DFT results

Compound	Space group	System	Functional	Remark	Net spin on the atom (in its Voronoi cell) [electrons]
monoclinic HfO2	P21/c	N on O's site next to Si on Hf's site, charge 0, spin 1/2, on the O site with 4 Hf at a mean 2.20 Å, about C1 symmetry, nucleus: Hf with 6 O at 2.01 to 2.30 Å and 1 N at 2.38 Å, 2.38 Å from the atom with the most spin	r2SCAN on HSE06 geometries	this charge is never the stable one	0.000